Simulation summary

Task: estimate the HSE06 result for Hf on Ga's site with added H near the interface of amorphous Al2O3 on β-Ga2O3(-201) (2.3 Å into the β-Ga2O3 from interface 1) (remark: one site in one model; its depth differs with its charge; not checked against measurements).
Answer: binding energy (positive if bound) relative to a free H atom (Fermi level at the VBM of β-Ga2O3) 5.25 eV, binding energy (positive if bound) relative to a free H atom (Fermi level at mid-gap of β-Ga2O3) 3.16 eV and binding energy (positive if bound) relative to a free H atom (Fermi level at the CBM of β-Ga2O3) 1.06 eV

Q: What does r2SCAN give for an O dangling bond (backed by one Si) with added H near the interface of SiO2 on 3C-SiC(001) (d_int = 3.6 Å (in a-SiO2, from interface #1)) (remark: one site in one model; its depth differs with its charge; a lower structure may be missing; the same calculation in HSE06 missed its lab check)?
A: The binding energy (positive if bound) relative to a free H atom (Fermi level at mid-gap of 3C-SiC) is 5.46 eV and the binding energy (positive if bound) relative to a free H atom (Fermi level at the CBM of 3C-SiC) is 4.60 eV.

Q: What does HISS give for a normal Si-Si bond with an extra H atom near the interface of SiO2 on the (001) face of relaxed Si0.5Ge0.5 (0.7 angstroms inside the Si0.5Ge0.5 from interface 2) (remark: one site in one model; the passivant doesn't stay bonded at the defect; not checked against measurements)?
A: The energy released on binding a free H atom with the Fermi level at the bottom of the Si0.5Ge0.5 conduction band is 1.54 eV.

Q: What does HSE06 give for Al on Ga's site with added H near the interface of amorphous SiO2 on β-Ga2O3(-201) (2.5 Å into the β-Ga2O3 from interface 1) (remark: one site in one model; includes a wider rearrangement of the stack; its depth differs with its charge; not checked against measurements)?
A: The H binding energy at fixed charge state q = +2 (free-atom reference, positive = bound) is 3.67 eV and the binding energy (positive if bound) relative to a free H atom (Fermi level at the VBM of β-Ga2O3) is 5.06 eV.

Task: estimate the HSE06 result for In on Si's site with added H near the interface of pseudomorphic Si0.75Ge0.25 on Si(001) (3.4 angstroms inside the Si0.75Ge0.25 from interface 1) (remark: one site in one model; not checked against measurements).
Answer: H binding energy at fixed charge state q = 0 (free-atom reference, positive = bound) 2.22 eV, H binding energy Eb (free-atom reference, EF at the Si0.75Ge0.25 VBM, positive = bound) 2.18 eV, energy released on binding a free H atom with the Fermi level in the middle of the Si0.75Ge0.25 band gap 1.73 eV and energy released on binding a free H atom with the Fermi level at the bottom of the Si0.75Ge0.25 conduction band 1.27 eV

Task: estimate the HISS result for an S vacancy with added H near the interface of h-BN on monolayer MoS2 (within 1L MoS2, 1.5 Å away from interface no. 1) (remark: one site in one model; includes a wider rearrangement of the stack; not checked against measurements).
Answer: H binding energy at fixed charge state q = -2 (free-atom reference, positive = bound) 2.26 eV

Task: estimate the r2SCAN result for an H-containing O vacancy near the interface of Al2O3 on an As-terminated In0.5Ga0.5As(001) surface (1.0 Å from the upper As-terminated (001) face of In0.5Ga0.5As, interface 1, into amorphous Al2O3) (remark: one site in one model; includes a wider rearrangement of the stack; not checked against measurements).
Answer: H binding energy at fixed charge state q = 0 (free-atom reference, positive = bound) 0.95 eV, H binding energy Eb (free-atom reference, EF at the In0.5Ga0.5As VBM, positive = bound) 1.62 eV, energy released on binding a free H atom with the Fermi level in the middle of the In0.5Ga0.5As band gap 1.53 eV and energy released on binding a free H atom with the Fermi level at the bottom of the In0.5Ga0.5As conduction band 1.43 eV

Task: estimate the r2SCAN result for an interfacial N dangling bond backed by two Ga and one Al, with H added, in Si3N4 on the polar faces of Al0.25Ga0.75N (in the Al0.25Ga0.75N, 1.0 Å away from interface 2 with Si3N4, nitrogen face (000-1)) (remark: one site in one model; a nearby site is lower; a lower state of another sort isn't counted; a lower structure may be missing; a form with H as a separate proton is probably lower; not checked against measurements).
Answer: H binding energy at fixed charge state q = 0 (free-atom reference, positive = bound) 4.10 eV and H binding energy Eb (free-atom reference, EF at the Al0.25Ga0.75N VBM, positive = bound) 4.10 eV

Task: estimate the HSE06 result for oxygen vacancy with incorporated hydrogen near the interface between amorphous HfO2 and the amorphous SiO2 beneath it (d_int = 2.0 Å (in a-HfO2, from interface #1)) (remark: one site in one model; includes a wider rearrangement of the stack; not checked against measurements).
Answer: H binding energy at fixed charge state q = -1 (free-atom reference, positive = bound) 2.75 eV, H binding energy at fixed charge state q = -2 (free-atom reference, positive = bound) 2.55 eV and binding energy of H relative to a free H atom (positive if bound), Fermi level at the CBM of amorphous HfO2 3.25 eV

Q: What does HSE06 give for oxygen vacancy with incorporated hydrogen near the interface between amorphous HfO2 and the amorphous InGaZnO4 beneath it (d_int = 1.1 Å (in a-HfO2, from interface #1)) (remark: one site in one model; the defect moves or rebonds away from this site; a lower state of another sort isn't counted; a lower structure may be missing; the passivant doesn't stay bonded at the defect; includes a wider rearrangement of the stack; not checked against measurements)?
A: The detachment energy of hydrogen as a free atom when the Fermi level lies at the valence band edge of amorphous InGaZnO4 is 5.77 eV, the energy released on binding a free H atom, with the Fermi level at mid-gap of amorphous InGaZnO4 is 4.46 eV and the binding energy of H relative to a free H atom (positive if bound), Fermi level at the CBM of amorphous InGaZnO4 is 3.15 eV.

Task: estimate the HISS result for C replacing O, plus added H, near the interface of an amorphous Al2O3 layer on amorphous InGa3Zn2O8 (d_int = 5.9 Å (in a-InGa3Zn2O8, from interface #1)) (remark: one site in one model; includes a wider rearrangement of the stack; an unsure charge correction; the passivant doesn't stay bonded at the defect; not checked against measurements).
Answer: H binding energy at fixed charge state q = +4 (free-atom reference, positive = bound) 0.90 eV

Task: estimate the r2SCAN result for P on Si's site with added H near the interface of HfO2/SiO2 on Si(001) (in the silicon, 3.1 Å away from interface 1 with SiO2, top (001) face) (remark: one site in one model; the passivant doesn't stay bonded at the defect; not checked against measurements).
Answer: binding energy relative to an isolated H atom with the Fermi level at the Si valence band maximum (positive = bound) 1.13 eV, binding energy referenced to a single H atom in vacuum (Fermi level midway between the Si VBM and CBM, positive for exothermic binding) 1.51 eV and BE relative to gas-phase atomic H (EC − EF = 0 in Si, positive = favorable binding) 1.88 eV

Task: estimate the HSE06 result for N on O's site with added H near the interface of amorphous Al2O3 on amorphous In3GaZn2O8 (2.4 Å into the amorphous In3GaZn2O8 from interface 1) (remark: one site in one model; includes a wider rearrangement of the stack; the passivant doesn't stay bonded at the defect; not checked against measurements).
Answer: H binding energy at fixed charge state q = +1 (free-atom reference, positive = bound) 3.73 eV

Q: What does r2SCAN give for an O vacancy with added H near the interface of amorphous SiO2 on amorphous InGaZnO4 (5.6 Å into the amorphous SiO2 from interface 2) (remark: one site in one model; the passivant doesn't stay bonded at the defect; not checked against measurements)?
A: The detachment energy of hydrogen as a free atom when the Fermi level lies at the valence band edge of amorphous InGaZnO4 is 2.94 eV and the energy released on binding a free H atom, with the Fermi level at mid-gap of amorphous InGaZnO4 is 2.19 eV.

Task: estimate the r2SCAN result for a Ge vacancy with added H near the interface of pseudomorphic Si0.5Ge0.5 on Si(001) (3.5 angstroms inside the Si0.5Ge0.5 from interface 1) (remark: one site in one model; a nearby site is lower; a lower state of another sort isn't counted; not checked against measurements).
Answer: H binding energy at fixed charge state q = 0 (free-atom reference, positive = bound) 2.86 eV and H binding energy Eb (free-atom reference, EF at the Si0.5Ge0.5 VBM, positive = bound) 2.86 eV

Task: estimate the HISS result for an O vacancy with added H near the SiO2/Si(001) interface (d_int = 0.5 Å (in a-SiO2, from interface #1)) (remark: one site in one model; the passivant doesn't stay bonded at the defect; its rebonding leaves an atom further out short of a bond; not checked against measurements).
Answer: H binding energy at fixed charge state q = +2 (free-atom reference, positive = bound) 1.28 eV